Simulation summary

a-InGaZnO4 model prepared by cooling at 3 K/ps, O atom (bonded to 2 In and 1 Ga at 1.82 to 2.21 Å), pristine, quenched model 2
functional: r2SCAN with semicore states
remark: such values missed their lab check; a learned potential made the glass
C_Q(¹⁷O): 4.75 MHz